O_i near the a-HfO2/a-InGaZn4O7 interface (distance to interface 2 = 4.0 Å, in a-InGaZn4O7, CN(O) = 1 at q = +2, CN(Zn) = 4 at q = -2) was studied in DFT-HSE06 (remark: one site in one model; not converged with the cell's size; this method missed its lab check), where its E(+2/+1) − E_V, with E_V of amorphous InGaZn4O7 equals 1.10 eV, its (+2/+1) charge transition level below the CBM of amorphous InGaZn4O7 equals 1.37 eV, its E(+2/+1) − E_V, with E_V of amorphous HfO2 equals 1.13 eV, its (+2/+1) charge transition level below the CBM of amorphous HfO2 equals 4.42 eV, its E(+1/0) − E_V, with E_V of amorphous InGaZn4O7 equals 1.25 eV and its (+1/0) charge transition level below the CBM of amorphous InGaZn4O7 equals 1.22 eV. single Al atom on freestanding pristine monolayer PtS2 in the 1T phase was studied in HSE06+rVV10 on r2SCAN+rVV10 geometries (remark: the same calculation in r2SCAN+rVV10 missed its lab check; at its deepest site the atom has taken the place of one Pt, which it pushed off), where its E_ads at the most favorable site, referenced to the isolated atom, positive for binding equals 4.46 eV. Within DFT-PBEsol, Co on the Si site at the tetragonal WSi2(110)/Si-terminated 3C-SiC(111) coincidence interface (area per solute 0.71 nm², supercell with 4:9 surface cells, rotation angle 0.2°, in-plane strains in SiC of -1.7% and -2.5%) (remark: not checked against measurements; an idealized interface, with no sites tried inside the SiC) is found to have an energy change on moving the solute from a substitutional site in bulk WSi2 to the most stable segregation site of -1.48 eV. The reaction HCl(g) → HCl(surface, split or whole) on Si0.5Ge0.5(100)-(2×1), with one H on each dimer atom, after adsorbing 4.9 HCl per nm² (1.23 nm² cell) was studied in RPA@PBEsol//r2SCAN+rVV10 (remark: r2SCAN+rVV10 missed its lab check on metals; a rebuilt layer, which a real surface needn't reach; one random arrangement of the alloy), where its avg. reaction energy, zero to current coverage equals -0.77 eV. Within DFT-r2SCAN, O-site N (NO) in Aurivillius-phase strontium bismuth tantalate (Cmc2_1, No. 36) (substitutional site 8b, coordination number 1 with Ta ligands, mean bond length at the site 1.89 Å) is found to have a d_min(N–O), q = +5 of 1.23 Å, an off-center displacement of N (charge state +5) of 0.41 Å, a d_min(N–O), q = +3 of 1.23 Å and an off-center displacement of N (charge state +3) of 0.31 Å. Ru(C6H6)(chd) adsorbed on Al-terminated RuAl(100) precovered with 4.3 C2H5 per nm² (1.61 nm² cell, chd: 1,3-cyclohexadiene) was studied in RPBE//rev-vdW-DF2 (remark: the same calculation in rev-vdW-DF2 missed its lab check on clean surfaces), where its adsorption energy E_ads (negative = bound) equals 1.19 eV and its change in adsorption energy relative to the clean surface (positive = weaker binding) equals 0.98 eV. H abstraction from HCOOH* to give HCOO* and H* on Ru(10-15) bearing 1.8 PhEt per nm² (1.69 nm² cell, PhEt: ethylbenzene) was studied in rev-vdW-DF2 (remark: this method missed its lab check on clean surfaces' barriers; the clean surface's cell may differ in width), where its transition-state energy relative to that on the clean surface, both referenced to the gas phase equals 0.08 eV. Within r2SCAN+rVV10, the etch step (*O)2SiF2 + HCl(g) → (*O)SiClF2 + *OH (HCl breaking the Si-O back bond; once the site has reacted with 1 HF) on (101) face of α-cristobalite SiO2 carrying 4.9 NH2 per nm² (computational cell spanning 1.63 nm² in the surface plane) (remark: the surface is metastable, as it has a lower form) is found to have a HOMO level of the slab before the etch step (E_vac = 0) of -6.10 eV, a lowest unoccupied orbital energy of the initial slab on the absolute vacuum scale of -0.73 eV and a change in outward dipole moment per cell from the initial surface to the adsorbed products of -0.02 e Å. A Zn atom (neighbours O at 1.93, 1.94, 1.96 and 2.08 Å; nearest metal Zn at 2.67 Å; 3.89 Å from the defect) at interstitial H (charge +1; as a hydroxyl; nearest metals Zn at 2.4 Å, Zn at 2.5 Å, Zn at 2.5 Å, Zn at 2.6 Å and Zn at 2.6 Å) in In-Zn-O in the amorphous phase (In:Zn at. ratio 1:5) was studied in LAK ΔSCF on r2SCAN geometries (remark: not checked against measurements; a learned potential made the glass; includes a lasting rearrangement of the glass; without the cell's charged background, about 0.2 eV higher per unit of positive charge), where its Zn 2p core-level shift (CLS) from the mean Zn binding energy in the pristine film equals -0.09 eV. Within rev-vdW-DF2, SiH4 adsorbed on a CoSi2(111) slab, Si-terminated and precovered with 2.7 Cp per nm² (1.49 nm² of surface per periodic cell) (remark: this method missed its lab check on clean surfaces; the search may have missed a lower arrangement of the layer) is found to have an adsorption energy E_ads (negative = bound) of -0.25 eV. The V_Ti–F complex in TiTaN2 (I4_1/amd, No. 141) (F adjacent to 6 N, 2 Ta, 1 Ti (vacancy creation included, F2(g) reservoir, removed Ti to the pure element)) was studied in DFT-r2SCAN (remark: not checked against measurements; the real crystal is probably full of vacancies, unlike this ideal one), where its dissolution energy neglecting zero-point vibrations equals 0.56 eV and its ZPE-corrected solution energy equals 0.60 eV. The reaction 1/2 Cl2(g) → Cl(surface) on Si(111) slab with Cl surface coverage of 11.7 atoms per square nanometre, built from the bare (2×2) surface with adatoms and rest atoms (simulation cell with a 1.53 nm² cross-section parallel to the surface) was studied in r2SCAN+rVV10 (remark: this method missed its lab check on metals; a rebuilt layer, which a real surface needn't reach), where its avg. reaction energy, zero to current coverage equals -2.38 eV and its interval-averaged reaction energy (coverage from 10.4/nm² to the current coverage) equals -1.34 eV. Within DFT-HSE06, Lu on Hf's site next to interstitial Cu in monoclinic HfO2 (P21/c) (charge +1, spin 1/2, about C1 symmetry, nucleus: Lu with 7 O at 2.14 to 2.32 Å, part of the defect, 2.99 Å from the atom with the most spin) is found to have a net unpaired spin inside the atomic Voronoi polyhedron of -0.002 electrons and a N_d↑ − N_d↓ in the atom's PAW sphere of -0.002 electrons. the F-43m ZnTe host with chlorine incorporated at 3.12% of the tellurium lattice positions (5.6×10²⁰ cm⁻³) (regular array of uncharged dopant atoms, r2SCAN+rVV10-optimized cell of the undoped host, spin-orbit effects omitted) was studied in DFT-r2SCAN (remark: not checked against measurements; its carriers are neither clearly free nor bound), where its L-valley offset from the conduction band edge in the undoped material equals 0.355 eV. Within r2SCAN ΔSCF on r2SCAN+rVV10 geometries, an F atom (bonded to Xe, and to Ga of the surface) of intact adsorbed XeF2 on clean GaN(10-10) (coverage 1.01 × 10¹⁴ cm⁻²) (remark: not checked against measurements; at best metastable, as a reacted form is lower; less sure, as electrons probably drifted into a level that the hole pulls down) is found to have a ΔBE(F 1s) vs. F bonded to Xe in XeF2(g) of -1.70 eV and a core-hole screening part of the F 1s CLS relative to F bonded to Xe in an isolated XeF2 molecule of -2.49 eV. Zn-site Ag adjacent to the H interstitial (Ag_Zn–H_i) in wurtzite zinc oxide (P6_3mc, No. 186) (most stable geometry for each charge state) was studied in DFT-r2SCAN (remark: not checked against measurements), where its Ω_rel for q = +1 with E_F at the valence-band maximum equals 13.2 Å3, its V_rel (q = +1, E_F = CBM) equals 14.9 Å3, its biaxial strain coefficient of the formation energy ((001) plane, tensile strain positive) in charge state +1, Fermi energy at the valence-band maximum equals -203 meV/%, its minimum ∂E_form/∂ε over orientations, uniaxial tension along [100] with lateral relaxation, charge state +1, Fermi level at E_v equals -69 meV/% and its max. dE_f/dε over orientations (uniaxial stress ∥ [100], tensile ε > 0, q = +1, E_F = E_VBM) equals -46 meV/%. Within r2SCAN+rVV10, N2 adsorption on Ge(100)-2×1 with a single Cl on each atom of every dimer (adsorbed without dissociation, 0.78/nm²) is found to have a Bader charge on the adsorbate (net, positive for electron loss) of 0.00 e and a vacuum-level change caused by the adsorbate of -0.01 eV. the aqueous oxidation of the Si-H bond of SiH2(GeH3)-H (a cluster model of SiGe) by H2O2 with HF (3 further explicit waters, etchant at 1 mol/L, its parts already together, multistep oxidation) was studied in LC-ωPBE-D3(BJ)/SMD//B3LYP-D4 (remark: this method missed its lab check), where its Gibbs free energy of the reactant complex relative to the separated reactants at 25 °C equals 23.1 kJ mol⁻¹, its ΔG‡(TS1) relative to separated reactants (Si–O formation + 4 H transfers, 25 °C) equals 116.9 kJ mol⁻¹, its ΔG(INT) vs. separated reactants (adduct, 25 °C) equals 111.9 kJ mol⁻¹, its G_rel of TS2 (H–O formation, Si–H and O–O scission, 25 °C, zero at isolated reactants) equals 160.1 kJ mol⁻¹ and its product-complex free energy at 25 °C, referenced to the free reactants equals -401.2 kJ mol⁻¹. gaseous B(CH2Ph)Cl2 (name: (benzyl)dichloroborane) was studied in binary-encounter-Bethe (BEB) theory on G0W0 levels//ωB97X-D3(BJ) (remark: not checked against measurements), where its Maxwellian EII rate coefficient at kT_e = 2 eV equals 6.6e-16 m³/s, its Maxwellian EII rate coefficient at kT_e = 3 eV equals 5.3e-15 m³/s, its Maxwellian EII rate coefficient at kT_e = 5 eV equals 3.4e-14 m³/s and its Maxwellian EII rate coefficient at kT_e = 10 eV equals 1.8e-13 m³/s. Within r2SCAN+rVV10, the etch step (*C)Si(OH)3 + H2O(g) → *CH + Si(OH)4(g) (H2O breaking the last Si-C back bond; once the site has reacted with 2 H2O) on H/4H-SiC(0001) at a coverage of one H on every surface Si site (computational cell spanning 0.98 nm² in the surface plane) (remark: this method missed its lab check on barriers; on the hexagonally stacked one of this polytype's two terraces) is found to have an intrinsic activation barrier (referenced to the adsorbed reactants) of 1.54 eV and a ΔE_TS vs. isolated reactants of 0.96 eV. the gas-to-solid reaction forming one NiSi2(s) from Ni(CH2CHCH2)2(g) and 2 Si2H6(g), with 2 SiH3CH2CHCH2(g) and 3 H2(g) as by-products was studied in ωB97M-V with measured sublimation enthalpies and rev-vdW-DF2's formation energy of the solid (remark: this method missed its lab check), where its ΔH_rxn(298 K) equals -3.70 eV. Within RPBE//rev-vdW-DF2, the reaction H2* → 2 H* on Si-terminated tetragonal WSi2(112) precovered with 7.2 F per nm² (1.24 nm² of surface per periodic cell) (remark: the surface itself rearranges; may include a further rebuilding of the surface) is found to have an energy barrier for the surface reaction from the adsorbed initial state of 1.18 eV, a reverse activation energy relative to the separately adsorbed products of 1.53 eV, an apparent activation energy relative to the gas-phase reactant of 1.21 eV and a transition-state energy relative to that on the clean surface, both referenced to the gas phase of 0.45 eV. Within LAK on r2SCAN geometries, a Zn atom (bonded to 3 O; to 4 O without the defect; 1.68 Å from the defect) at an O vacancy with one H 3.5 Å away (charge -1; as H on metal; the missing O was bonded to 1 In, 1 Ga and 1 Zn; the metals nearest to the vacant site are Zn at 1.7 Å, In at 1.9 Å, In at 2.4 Å, Zn at 3.3 Å and In at 3.4 Å) in amorphous InGaZnO_x (In/Ga/Zn molar ratio 2/1/2) (remark: such values missed their lab check; a learned potential made the glass; it may ionize in a larger cell; metals trap two of the electrons, and in HSE06 such forms are almost never as stable as charge +1) is found to have a C_Q(⁶⁷Zn) of -20.9 MHz. Ge on P's site in Ga3AlP4 (P-43m) (an ordered alloy) was studied in r2SCAN with HSE06 band edges (remark: such peaks were too low in GaN; this method missed its lab check on levels), where its PL band maximum ħω_max for radiative capture of a CBM electron in charge state 0 equals 1.50 eV. Within HSE06 on r2SCAN geometries, an O atom (bonded to 2 Ga and 2 Zn; 3.76 Å from the defect) at an O vacancy with one H 4.8 Å away (charge -1; as H on metal; the missing O was bonded to 1 In and 2 Zn; the metals nearest to the vacant site are In at 1.4 Å, Zn at 2.0 Å, Zn at 2.5 Å, Zn at 3.1 Å and Zn at 3.3 Å) in amorphous InGaZnO_x (In/Ga/Zn molar ratio 1/1/2) (remark: such values missed their lab check; a learned potential made the glass; metals trap two of the electrons, and in HSE06 such forms are almost never as stable as charge +1) is found to have a ¹⁷O quadrupole coupling constant (C_Q) of 3.29 MHz. Within BEEF-vdW on rescaled rev-vdW-DF2 geometries, Ge substituting for one Ti atom at a depth of 4.5 Å in Ti(0001) (remark: the same calculation in rev-vdW-DF2 missed its lab check on pure metals; magnetic, but relaxed without spin) is found to have a Ge_Ti defect formation energy with chemical potentials from solid Ge and solid Ti of -1.44 eV. Within PBE0-D3(BJ)/SMD//B3LYP-D4, Ga-P bond breaking by acid hydrolysis (H3O⁺, aqueous) in the Ga(OH)2(H2O)-PH2 cluster model of GaP (1 extra explicit H2O, etchant concentration 1 mol/L, hydrolytic mechanism) (remark: this method missed its lab check; includes the metal's uptake of water; the metal may hold too few waters; with so few waters the separated reactants lie too high, so the etchant seems too reactive) is found to have a product-complex free energy at 25 °C, referenced to the free reactants of -5.9 kJ mol⁻¹. an O vacancy in amorphous In-Zn oxide (In:Zn = 5:1) (174-atom sample no. 5, Fermi level at the conduction band minimum, against ½O2) was studied in HSE06 (relaxed in HSE06) (remark: a learned potential made the glass; not checked against measurements; corrected for the glass's own relaxation), where its formation energy of the energetically most favourable site, charge +2 equals 1.14 eV. Within DFT-r2SCAN, an O atom (bonded to 3 In and 1 Zn; 3.25 Å from the defect) at an O vacancy holding one H (charge +1; as H on metal; the missing O was bonded to 3 In; nearest metals In at 2.0 Å, In at 2.3 Å, In at 3.4 Å, In at 3.6 Å and In at 3.8 Å) in In-Zn-O in the amorphous phase (In:Zn at. ratio 2:1) (remark: not checked against measurements; a learned potential made the glass; without the cell's charged background, about 0.2 eV higher per unit of positive charge; with the core hole its sign may differ) is found to have an initial-state O 1s core-level binding energy shift relative to the O average in the defect-free film of 0.03 eV and an O 1s BE shift (initial state only, same atom, defective minus pristine) of -0.04 eV. Within DFT-r2SCAN, the Cl interstitial (Cl_i) in hafnium nitride (Fm-3m, No. 225) (most stable site, Cl takes a site of N and pushes that atom out, Cl next to 4 N and 6 Hf, host N displaced off the lattice sites) is found to have a Bader charge on Cl of -0.91 e and a V_Bader(Cl) of 15.2 Å3. Within r2SCAN+rVV10, the reaction O-H* + Ti(OiPr)4 → O-Ti(OiPr)3* + iPrOH (first ligand exchange) on (-111) surface of monoclinic ZrO2, hydroxylated with 4.5 bridging OH per nm² (calculated in a cell of 1.33 square nanometers) (remark: not checked against measurements; includes a rearrangement of the surface) is found to have a reactant adsorption energy (negative if bound) of -3.45 eV. An O atom (bonded to 4 Zn; 2.78 Å from the defect) at an O vacancy with one H 4.0 Å away (charge -1; as H on metal; the missing O was bonded to 1 In, 1 Ga and 1 Zn; the metals nearest to the vacant site are Ga at 1.4 Å, In at 1.7 Å, Zn at 2.2 Å, Zn at 3.3 Å and In at 3.5 Å) in amorphous-phase InGaZnO4 was studied in HSE06 on r2SCAN geometries (remark: such values missed their lab check; a learned potential made the glass; metals trap two of the electrons, and in HSE06 such forms are almost never as stable as charge +1), where its ¹⁷O quadrupole coupling constant (C_Q) equals 2.69 MHz.